{"formula": "tetragonal AlMnSi", "sg": "I4mm, No. 107", "xc": "DFT-HSE06", "bulk modulus K [GPa]": 194}
{"formula": "tetragonal W2Ru2CN", "sg": "I-4m2, No. 119", "xc": "TPSS", "remark": "doubtful: it includes the strain energy of another functional's geometry", "ΔHf [eV/atom]": 0.24}